Computed values

compound; space group; observed; functional; remark; compression modulus [GPa]
BiCsO3; Pm-3m; -; MACE-MPA-0 (machine-learned potential); -; 63
Al7Co; P2/m; -; MEAM (force field); -; 95
Cr2MoNbN2; P4mm; -; PBE; -; 290
Zr3Si3N8; Pm; -; MACE-MPA-0 (machine-learned potential); -; 126
bcc Ta; -; bulk modulus 192 GPa (bcc); PBEsol; -; 206
In4AlAs5; R3m; -; PBE; -; 51
SiGeC14; Imm2; -; GFN1-xTB (tight binding); -; 380
SiGe7; P-43m; -; MACE-MPA-0 (machine-learned potential); -; 75
TiGeSi2N4O2; P1; -; MACE-MPA-0+D3(BJ) (machine-learned potential); -; 56
Sn4Se5S3; Cm; -; MACE-MPA-0+D3(BJ) (machine-learned potential); -; 31
PbZn; P4/mmm; -; PBE; doubtful: the k-mesh, or the interpolation on it, may be too coarse; 43
Al4MoTi; C2/m; -; EAM (force field); doubtful: it relaxed to a cell whose proportions differ from the given one's by over 8%; 56
InGaAl2AsSb3; Pm; -; PET-OMAD-S (machine-learned potential); -; 50
Cd3Br5Cl; Cm; -; PBE+D3(BJ); -; 19
SnZnMgO4; Imma; -; MACE-MPA-0 (machine-learned potential); -; 151
Fe2SbAsS2; Pc; -; PBE; -; 128